Calculations on CaMgPtIn (Cmc21) with r2SCAN (remark: metallic, and in good metals electrons carry most of the heat) yield a B/G of 2.16, a speed of sound (longitudinal) of 3.85 km/s, a shear wave velocity of 2.06 km/s, a Debye-averaged speed of sound of 2.30 km/s, a characteristic Debye temperature Θ of 243 K and a κ$_{min}$ of 0.56 W/(m·K).
With r2SCAN, we obtain for CuBaF$_5$ (Immm, No. 71) a B/G of 2.44, a speed of sound (longitudinal) of 4.02 km/s, a shear wave velocity of 2.07 km/s, a Debye-averaged speed of sound of 2.32 km/s, a characteristic Debye temperature Θ of 288 K and a κ$_{min}$ of 0.79 W/(m·K).